Formula & Symmetry & Functional & Remark & ΔH$_f$ [eV atom⁻¹] \\
\hline
Ru$_2$O$_3$ & No. 167 & DFT-PBE & doubtful: it includes the strain energy of another functional's geometry & -0.70 \\
In$_6$PAs$_5$ & No. 8 & DFT-PBEsol & - & -0.19 \\
Ta$_3$ZrSi$_4$ & No. 6 & DFT-r2SCAN & - & -0.55 \\
AlBP$_2$ & No. 156 & MS2 & doubtful: it includes the strain energy of another functional's geometry & -0.31 \\